At the PBEsol level, monoclinic lanthanum yttriate (space group P2₁/m, no. 11) shows a volume per atom of 18.2 Å³ per atom.